WC predicts that the ε-Ag$_{3}$Sn (100) surface (4.8 Å thick layer) has an electronic density of states near the Fermi level (within about 0.2 eV) of 0.514 states/eV per atom.